Computed values

At the r²SCAN level, FrZn3F9 in P6/mmm shows a field gradient Vzz (Fr) of 13.4 ×10²¹ V/m², a field gradient's asymmetry (Fr) of 0.00, a field gradient Vzz (Zn) of 1.47 ×10²¹ V/m², a field gradient's asymmetry (Zn) of 0.68, a quadrupole coupling size (Zn) of 4.35 MHz and a highest NQR line (Zn) of 1.21 MHz.